{"formula": "Ge₅Si₇", "sg": "P-4m2", "case": "Sn substituting for Si (site 1 of 4), substituted fraction x = 1/28", "xc": "DFT-LDA", "substitution energy E_sub [eV]": 0.35}
{"formula": "Pd2Sn", "sg": "Pnma", "case": "W substituting for Sn, 1 in 8", "xc": "PET-MAD-S 1.6 (machine-learned potential)", "substitution energy E_sub [eV]": 2.59}
{"formula": "InLa₃O₆", "sg": "Cmc2₁", "case": "As substituting for O (site 4 of 4), substituted fraction x = 1/24", "xc": "HSE", "substitution energy E_sub [eV]": 5.59}
{"formula": "NbZr₅C₆", "sg": "C2/m", "case": "N substituting for C (site 2 of 2), substituted fraction x = 1/18", "xc": "N12", "substitution energy E_sub [eV]": -1.75}
{"formula": "Y3Ag4InS8", "sg": "C2/m", "case": "Co substituting for Ag (site 1 of 3), 1 in 8", "xc": "SevenNet-0 (machine-learned potential)", "substitution energy E_sub [eV]": 2.31}
{"formula": "C14 Fe₂Hf", "sg": "P6₃/mmc", "case": "Ti substituting for Hf, substituted fraction x = 1/12", "xc": "PET-OMat-S (machine-learned potential)", "substitution energy E_sub [eV]": 0.09}
{"formula": "K2NaCuF6", "sg": "Fm-3m", "case": "Au substituting for Cu, 1 in 4", "xc": "r²SCAN", "remark": "doubtful: it includes the strain energy of another functional's geometry", "substitution energy E_sub [eV]": 3.37}
{"formula": "Pd₄TiHf₂As₄", "sg": "Pm", "case": "Te substituting for As (next to 2 Hf, 4 Pd and 1 Ti), substituted fraction x = 1/16", "xc": "r²SCAN+SOC", "remark": "doubtful: it includes the strain energy of another functional's geometry", "substitution energy E_sub [eV]": 0.46}